Relaxed structures from a DFT study of Ge on Al's site at the Sb core of the 90° Shockley partial in AlSb (F-43m)

They can include metastable forms and reference structures, such as a clean host or a free molecule. Learned potentials proposed many of the starting structures, and made any amorphous part.

The defect in the dipole's cell (Al287GeSb288, charge +1), relaxed in r2SCAN:
576
Lattice="21.3824 -21.4636 0.0156 23.9224 21.4636 -0.0279 0 0 17.4789" pbc="T T T"
Sb 22.246 -18.338 0.013
Al 24.748 -17.435 0.015
Sb 24.636 -14.759 0.01
Sb 17.077 -14.74 0.011
Al 19.61 -13.845 0.013
Sb 11.952 -11.173 0.023
Sb 19.567 -11.166 0.01
Al 22.096 -10.278 0.008
Sb 22.129 -7.599 0.008
Sb 29.621 -7.621 0
Al 32.132 -6.765 0.022
Al 9.372 -6.664 0.018
Al 17.097 -6.691 0.001
Al 24.653 -6.702 0.004
Sb 32.191 -4.084 0.022
Sb 9.278 -3.987 0.019
Sb 24.785 -4.02 0.003
Al 4.175 -3.119 0.015
Al 19.794 -3.127 0.001
Al 27.312 -3.117 -0.006
Sb 20.169 -0.465 -0.003
Al 1.231 0.453 0.026
Sb 23.032 3.126 -0.001
Sb 38.599 3.088 0.011
Sb 15.638 3.26 -0.007
Al 25.564 4.045 -0.001
Al 41.127 4.047 -0.01
Al 18.129 4.08 0.003
Sb 18.202 6.735 0.008
Sb 25.683 6.718 0.002
Sb 33.326 6.678 0.041
Al 20.701 7.616 0.001
Al 28.211 7.613 0.008
Al 35.91 7.582 0.002
Sb 13.214 10.248 -0.014
Sb 20.725 10.282 0.006
Sb 28.261 10.29 0.003
Al 15.717 11.113 0.029
Al 23.226 11.189 -0.003
Al 30.792 11.181 0.016
Sb 23.187 13.864 -0.006
Sb 30.772 13.864 -0.002
Al 18.183 14.667 -0.008
Al 25.696 14.763 -0.009
Sb 25.582 17.438 -0.019
Al 20.548 18.311 -0.017
Sb 3.781 -0.453 0.094
Al 8.662 0.43 0.063
Ge 33.296 3.964 0.088
Sb 15.692 13.774 0.074
Al 34.712 -3.296 0.216
Al 15.099 0.672 0.318
Sb 35.249 -0.683 0.748
Al 12.734 0.66 1.402
Sb 37.898 -0.669 1.938
Sb 13.325 -3.89 2.019
Al 13.265 -6.593 2.118
Sb 31.329 -0.511 2.134
Al 26.475 0.463 2.108
Sb 11.942 3.169 2.057
Al 7.069 4.075 2.141
Al 14.386 4.147 2.149
Al 9.476 7.628 2.12
Sb 18.488 -18.321 2.195
Al 21.005 -17.418 2.199
Sb 20.875 -14.746 2.195
Sb 28.366 -14.727 2.17
Al 15.774 -13.875 2.199
Al 23.391 -13.856 2.192
Sb 15.754 -11.177 2.191
Sb 23.345 -11.181 2.189
Sb 30.828 -11.183 2.167
Al 33.347 -10.367 2.183
Al 18.299 -10.274 2.197
Al 25.855 -10.281 2.19
Al 10.698 -10.225 2.216
Sb 33.336 -7.717 2.189
Sb 18.335 -7.586 2.203
Sb 25.881 -7.607 2.188
Sb 10.709 -7.515 2.2
Al 20.88 -6.701 2.194
Al 28.392 -6.73 2.182
Sb 5.494 -3.994 2.207
Sb 21.014 -4.02 2.2
Sb 28.489 -4.049 2.181
Al 38.263 -3.315 2.192
Al 31 -3.195 2.203
Al 15.972 -3.066 2.16
Al 23.558 -3.114 2.184
Al 8.021 -3.04 2.244
Sb 23.916 -0.445 2.165
Al 19.046 0.444 2.217
Al 42.795 0.476 2.154
Sb 4.607 3.115 2.183
Sb 19.3 3.117 2.189
Sb 26.845 3.129 2.165
Al 37.214 3.925 2.178
Al 21.807 4.028 2.188
Al 29.414 4.025 2.218
Sb 37.145 6.631 2.189
Sb 21.925 6.702 2.187
Sb 29.492 6.704 2.19
Sb 14.452 6.789 2.185
Al 16.963 7.604 2.193
Al 24.434 7.619 2.189
Sb 16.973 10.26 2.21
Sb 24.48 10.296 2.186
Sb 32.096 10.272 2.194
Al 19.468 11.157 2.191
Al 26.998 11.201 2.188
Sb 19.429 13.826 2.191
Sb 26.978 13.88 2.18
Al 21.92 14.74 2.181
Al 29.503 14.789 2.186
Sb 21.801 17.413 2.169
Al 24.289 18.33 2.165
Sb 23.93 21.001 2.172
Al 35.831 -6.87 2.301
Sb 16.553 -0.448 2.255
Al 5.105 0.46 2.252
Sb 34.532 3.047 2.326
Al 32.04 7.565 2.265
Sb 35.798 -4.215 2.427
Sb 7.706 -0.368 2.413
Al 33.768 0.438 2.648
Sb 12.775 -0.405 3.934
Al 38.907 0.453 4.239
Sb 14.509 -7.514 4.34
Al 12.168 -3 4.264
Sb 27.586 -0.457 4.334
Sb 41.491 -0.462 4.276
Al 30.088 0.455 4.266
Sb 15.555 3.11 4.313
Al 41.105 4.034 4.34
Al 10.74 4.115 4.267
Sb 10.722 6.771 4.293
Al 20.548 18.332 4.346
Sb 22.255 -18.334 4.383
Al 24.758 -17.433 4.385
Sb 17.071 -14.753 4.379
Sb 24.631 -14.763 4.378
Al 19.605 -13.857 4.378
Al 27.131 -13.868 4.371
Sb 11.963 -11.175 4.392
Sb 19.568 -11.179 4.375
Sb 27.078 -11.201 4.371
Al 22.096 -10.288 4.374
Al 29.582 -10.332 4.357
Al 14.493 -10.221 4.367
Sb 29.574 -7.676 4.367
Sb 22.132 -7.61 4.372
Al 32.094 -6.901 4.374
Al 17.075 -6.654 4.385
Al 24.651 -6.706 4.37
Al 9.454 -6.538 4.391
Sb 32.092 -4.262 4.365
Sb 39.485 -4.106 4.407
Sb 17.172 -3.967 4.394
Sb 24.777 -4.03 4.366
Sb 9.484 -3.808 4.393
Al 4.147 -3.131 4.381
Al 19.763 -3.105 4.381
Al 27.296 -3.132 4.363
Sb 3.778 -0.461 4.375
Al 15.275 0.424 4.412
Al 1.254 0.463 4.356
Al 22.714 0.456 4.389
Sb 23.049 3.125 4.366
Sb 30.66 3.09 4.406
Sb 38.55 3.114 4.359
Sb 8.243 3.255 4.358
Al 18.056 4.006 4.365
Al 25.584 4.038 4.36
Sb 18.169 6.68 4.376
Sb 25.7 6.719 4.365
Al 13.215 7.637 4.366
Al 20.672 7.582 4.37
Al 28.228 7.628 4.377
Al 35.878 7.581 4.382
Sb 13.208 10.286 4.374
Sb 20.71 10.254 4.371
Sb 28.289 10.314 4.366
Al 15.726 11.102 4.403
Al 23.211 11.172 4.371
Al 30.826 11.225 4.377
Sb 15.712 13.753 4.447
Sb 23.176 13.848 4.365
Sb 30.841 13.93 4.361
Al 18.184 14.686 4.387
Al 25.683 14.751 4.362
Sb 25.562 17.424 4.351
Sb 20.158 -0.445 4.452
Al 33.263 3.955 4.523
Sb 33.326 6.652 4.455
Al 34.512 -3.308 4.6
Al 8.825 0.665 4.697
Sb 34.01 -0.679 5.137
Al 11.186 0.651 5.781
Sb 31.354 -0.673 6.312
Sb 11.915 3.165 6.434
Sb 30.831 -11.186 6.542
Sb 15.773 -11.146 6.546
Al 13.261 -6.592 6.546
Sb 13.316 -3.886 6.539
Al 30.956 -3.307 6.537
Sb 37.902 -0.512 6.474
Al 26.454 0.481 6.543
Al 42.776 0.462 6.467
Al 14.408 4.034 6.511
Al 21.796 4.014 6.547
Sb 14.437 6.702 6.532
Al 9.483 7.617 6.495
Sb 26.966 13.861 6.544
Al 21.92 14.745 6.548
Al 29.49 14.76 6.541
Sb 21.803 17.425 6.535
Al 24.294 18.34 6.535
Sb 23.953 21.016 6.51
Sb 18.455 -18.333 6.558
Al 20.982 -17.432 6.564
Sb 20.863 -14.757 6.567
Sb 28.364 -14.721 6.572
Al 23.381 -13.868 6.564
Al 15.804 -13.832 6.563
Sb 23.334 -11.192 6.562
Al 18.315 -10.265 6.558
Al 25.844 -10.296 6.553
Al 33.34 -10.337 6.575
Al 10.697 -10.226 6.575
Sb 33.332 -7.684 6.585
Sb 18.351 -7.587 6.553
Sb 25.862 -7.625 6.557
Sb 10.709 -7.518 6.571
Al 35.837 -6.853 6.639
Al 28.374 -6.765 6.554
Al 20.892 -6.703 6.556
Sb 28.443 -4.098 6.555
Sb 5.468 -4.028 6.555
Sb 21.026 -4.028 6.551
Al 38.221 -3.196 6.567
Al 7.982 -3.063 6.559
Al 23.567 -3.12 6.554
Al 15.93 -3.034 6.601
Sb 23.935 -0.455 6.564
Al 4.891 0.449 6.604
Al 18.834 0.451 6.621
Sb 4.6 3.125 6.559
Sb 19.274 3.109 6.553
Sb 26.818 3.144 6.556
Al 29.372 4.04 6.562
Al 37.279 4.028 6.582
Al 7.072 4.083 6.571
Sb 21.918 6.693 6.553
Sb 29.49 6.719 6.562
Sb 37.196 6.71 6.56
Al 16.941 7.574 6.562
Al 24.432 7.603 6.551
Al 32.036 7.608 6.607
Sb 16.965 10.237 6.585
Sb 24.477 10.281 6.551
Sb 32.086 10.301 6.57
Al 19.466 11.132 6.557
Al 26.996 11.183 6.552
Sb 19.44 13.798 6.556
Sb 35.805 -4.196 6.716
Sb 7.379 -0.444 6.655
Sb 34.743 3.09 6.693
Sb 16.224 -0.364 6.77
Al 35.476 0.501 7.02
Sb 11.152 -0.431 8.295
Al 11.797 -3.027 8.625
Al 39.153 0.448 8.606
Al 30.353 0.456 8.613
Al 10.752 4.099 8.632
Sb 24.635 -14.759 8.749
Al 27.124 -13.822 8.743
Sb 19.565 -11.167 8.75
Sb 27.091 -11.158 8.741
Al 14.502 -10.254 8.736
Al 22.094 -10.279 8.747
Al 29.604 -10.29 8.726
Sb 14.542 -7.563 8.708
Sb 22.128 -7.6 8.748
Sb 29.621 -7.62 8.74
Al 17.098 -6.688 8.741
Al 24.652 -6.704 8.744
Sb 39.476 -4.132 8.724
Sb 17.228 -4.012 8.735
Sb 24.782 -4.022 8.743
Al 19.794 -3.126 8.74
Al 27.307 -3.118 8.735
Sb 20.168 -0.465 8.737
Sb 27.765 -0.456 8.66
Sb 41.654 -0.468 8.687
Al 22.691 0.46 8.723
Sb 8.307 3.118 8.723
Sb 23.028 3.125 8.738
Sb 30.697 3.114 8.711
Sb 15.64 3.26 8.732
Al 25.559 4.042 8.737
Al 41.11 4.044 8.731
Al 18.132 4.079 8.743
Sb 18.203 6.734 8.748
Sb 25.685 6.716 8.741
Sb 10.714 6.753 8.677
Al 13.221 7.595 8.716
Al 20.701 7.615 8.741
Al 28.216 7.61 8.746
Al 35.872 7.591 8.742
Sb 13.214 10.248 8.726
Sb 20.726 10.281 8.746
Sb 28.263 10.288 8.742
Al 23.227 11.188 8.737
Sb 23.188 13.864 8.734
Sb 30.771 13.868 8.738
Al 18.182 14.668 8.732
Al 25.697 14.764 8.731
Sb 25.581 17.439 8.721
Al 20.546 18.313 8.722
Sb 22.241 -18.339 8.753
Al 24.744 -17.436 8.755
Sb 17.072 -14.741 8.751
Al 19.604 -13.847 8.753
Sb 11.96 -11.166 8.762
Al 32.132 -6.761 8.762
Al 9.372 -6.662 8.758
Sb 32.193 -4.081 8.762
Sb 9.279 -3.986 8.759
Al 4.175 -3.12 8.754
Sb 3.78 -0.454 8.834
Al 8.662 0.43 8.803
Al 1.229 0.453 8.766
Sb 38.583 3.09 8.753
Al 33.297 3.955 8.828
Sb 33.329 6.657 8.775
Al 15.716 11.115 8.768
Al 30.794 11.186 8.755
Sb 15.691 13.777 8.813
Al 34.711 -3.283 8.954
Al 15.1 0.672 9.058
Sb 35.246 -0.67 9.471
Al 12.735 0.66 10.142
Sb 37.891 -0.666 10.672
Sb 13.326 -3.888 10.759
Al 26.469 0.464 10.844
Sb 11.943 3.169 10.797
Sb 18.478 -18.321 10.936
Al 20.998 -17.419 10.94
Sb 20.873 -14.747 10.934
Sb 28.366 -14.727 10.909
Al 15.76 -13.879 10.936
Al 23.389 -13.857 10.932
Sb 15.753 -11.179 10.928
Sb 23.345 -11.181 10.928
Sb 30.828 -11.183 10.907
Al 33.347 -10.366 10.922
Al 18.296 -10.275 10.936
Al 25.854 -10.28 10.929
Al 10.696 -10.222 10.949
Sb 33.336 -7.716 10.927
Sb 18.334 -7.588 10.942
Sb 25.881 -7.607 10.927
Sb 10.71 -7.512 10.939
Al 20.879 -6.702 10.934
Al 28.393 -6.728 10.921
Al 13.265 -6.591 10.857
Sb 5.494 -3.994 10.948
Sb 21.013 -4.021 10.939
Sb 28.493 -4.048 10.919
Al 38.26 -3.31 10.93
Al 31.002 -3.184 10.94
Al 15.973 -3.065 10.9
Al 23.555 -3.114 10.923
Sb 31.344 -0.504 10.867
Sb 23.912 -0.446 10.906
Al 42.791 0.477 10.894
Sb 4.606 3.115 10.921
Sb 19.302 3.117 10.931
Sb 26.834 3.129 10.909
Al 37.182 3.906 10.932
Al 21.809 4.028 10.93
Al 29.403 4.009 10.909
Al 7.068 4.075 10.879
Al 14.388 4.147 10.889
Sb 37.136 6.622 10.916
Sb 21.926 6.702 10.927
Sb 29.501 6.695 10.921
Sb 14.452 6.789 10.925
Al 9.476 7.628 10.86
Al 16.963 7.604 10.932
Al 24.435 7.617 10.926
Sb 16.973 10.261 10.948
Sb 24.481 10.295 10.925
Sb 32.092 10.28 10.938
Al 19.468 11.158 10.931
Al 26.999 11.201 10.924
Sb 19.429 13.827 10.931
Sb 26.978 13.88 10.92
Al 21.919 14.741 10.92
Al 29.504 14.788 10.926
Sb 21.799 17.414 10.908
Al 24.288 18.33 10.905
Sb 23.926 21.002 10.913
Al 35.83 -6.866 11.04
Al 8.021 -3.039 10.983
Sb 16.553 -0.447 10.995
Al 19.047 0.444 10.958
Al 5.104 0.459 10.992
Al 32.052 7.578 10.959
Sb 34.536 3.037 11.07
Sb 35.795 -4.211 11.165
Sb 7.705 -0.368 11.152
Al 33.789 0.455 11.393
Sb 12.775 -0.405 12.675
Al 12.168 -3 13.004
Sb 41.485 -0.46 13.017
Al 30.089 0.454 12.991
Al 38.899 0.453 12.974
Al 10.74 4.115 13.006
Sb 10.722 6.771 13.033
Sb 22.255 -18.334 13.121
Al 24.758 -17.433 13.123
Sb 17.069 -14.754 13.113
Sb 24.631 -14.763 13.116
Al 19.603 -13.858 13.117
Al 27.131 -13.868 13.11
Sb 11.963 -11.177 13.125
Sb 19.567 -11.179 13.114
Sb 27.078 -11.201 13.11
Al 22.095 -10.288 13.113
Al 29.582 -10.332 13.097
Al 14.493 -10.222 13.103
Sb 29.575 -7.676 13.106
Sb 22.131 -7.61 13.112
Sb 14.509 -7.515 13.078
Al 32.095 -6.899 13.113
Al 17.075 -6.654 13.124
Al 24.651 -6.707 13.109
Al 9.454 -6.538 13.129
Sb 32.093 -4.26 13.101
Sb 39.482 -4.103 13.145
Sb 17.172 -3.967 13.134
Sb 24.777 -4.03 13.104
Sb 9.484 -3.808 13.134
Al 4.146 -3.131 13.12
Al 19.763 -3.105 13.121
Al 27.296 -3.133 13.099
Sb 3.777 -0.461 13.115
Sb 27.588 -0.458 13.068
Al 1.253 0.462 13.095
Al 22.713 0.456 13.129
Sb 15.556 3.11 13.053
Sb 23.05 3.124 13.112
Sb 30.653 3.091 13.118
Sb 38.546 3.113 13.103
Sb 8.243 3.255 13.096
Al 18.056 4.006 13.105
Al 25.585 4.038 13.099
Al 41.102 4.032 13.088
Sb 18.169 6.68 13.115
Sb 25.7 6.719 13.104
Al 13.215 7.638 13.105
Al 20.672 7.582 13.109
Al 28.229 7.627 13.095
Al 35.877 7.579 13.104
Sb 13.208 10.286 13.113
Sb 20.71 10.254 13.11
Sb 28.289 10.313 13.104
Al 15.726 11.103 13.141
Al 23.211 11.172 13.109
Al 30.826 11.225 13.114
Sb 23.176 13.848 13.104
Sb 30.841 13.93 13.106
Al 18.183 14.688 13.126
Al 25.683 14.75 13.101
Sb 25.562 17.424 13.091
Al 20.546 18.334 13.086
Sb 20.157 -0.445 13.193
Al 15.276 0.424 13.152
Al 33.251 3.959 13.227
Sb 33.324 6.653 13.17
Sb 15.711 13.753 13.185
Al 34.514 -3.311 13.343
Al 8.825 0.665 13.436
Sb 34.011 -0.682 13.88
Al 11.185 0.651 14.52
Sb 31.354 -0.677 15.038
Sb 37.899 -0.508 15.216
Al 42.777 0.461 15.205
Sb 11.914 3.164 15.173
Al 9.483 7.617 15.234
Sb 23.953 21.016 15.25
Sb 18.464 -18.333 15.298
Al 20.989 -17.431 15.304
Sb 20.864 -14.756 15.305
Sb 28.364 -14.721 15.311
Al 23.382 -13.867 15.303
Al 15.813 -13.832 15.299
Sb 23.334 -11.191 15.301
Sb 30.831 -11.186 15.281
Sb 15.773 -11.147 15.284
Al 18.315 -10.265 15.297
Al 25.844 -10.296 15.292
Al 33.34 -10.337 15.314
Al 10.699 -10.23 15.308
Sb 33.332 -7.684 15.323
Sb 18.351 -7.587 15.292
Sb 25.862 -7.625 15.296
Sb 10.708 -7.521 15.311
Al 28.375 -6.766 15.293
Al 20.892 -6.703 15.296
Al 13.261 -6.595 15.285
Sb 28.443 -4.098 15.292
Sb 5.468 -4.028 15.296
Sb 21.027 -4.028 15.291
Sb 13.315 -3.888 15.278
Al 30.956 -3.311 15.275
Al 38.221 -3.196 15.308
Al 7.982 -3.063 15.298
Al 23.569 -3.12 15.293
Al 15.929 -3.035 15.341
Sb 23.938 -0.455 15.304
Al 4.891 0.449 15.343
Al 26.458 0.479 15.276
Sb 4.601 3.125 15.298
Sb 19.274 3.109 15.295
Sb 26.828 3.143 15.302
Al 14.407 4.034 15.25
Al 21.795 4.015 15.289
Al 37.293 4.036 15.335
Al 7.072 4.083 15.309
Al 29.381 4.057 15.262
Sb 14.437 6.703 15.271
Sb 21.918 6.693 15.293
Sb 29.479 6.728 15.296
Sb 37.2 6.712 15.287
Al 16.94 7.575 15.301
Al 24.432 7.604 15.287
Al 32.024 7.597 15.308
Sb 16.965 10.237 15.324
Sb 24.476 10.282 15.291
Sb 32.088 10.294 15.314
Al 19.465 11.132 15.296
Al 26.994 11.183 15.288
Sb 19.439 13.798 15.294
Sb 26.966 13.86 15.284
Al 21.92 14.745 15.287
Al 29.489 14.761 15.282
Sb 21.803 17.425 15.273
Al 24.295 18.339 15.275
Al 35.838 -6.858 15.379
Sb 7.379 -0.445 15.394
Al 18.834 0.451 15.361
Sb 34.724 3.088 15.431
Sb 35.807 -4.202 15.457
Sb 16.224 -0.365 15.51
Al 35.463 0.476 15.784
Sb 11.152 -0.432 17.034
Al 30.375 0.431 17.343
Al 39.156 0.441 17.348
Sb 14.538 -7.569 17.447
Al 11.797 -3.029 17.364
Sb 41.658 -0.47 17.426
Sb 27.771 -0.448 17.397
Al 10.751 4.099 17.371
Sb 10.714 6.753 17.417
Al 27.125 -13.822 17.482
Sb 27.091 -11.158 17.481
Al 14.503 -10.261 17.475
Al 29.604 -10.291 17.466
Sb 39.478 -4.133 17.463
Sb 17.227 -4.015 17.475
Al 22.694 0.46 17.463
Sb 8.307 3.118 17.463
Sb 30.681 3.125 17.456
Al 13.22 7.595 17.455
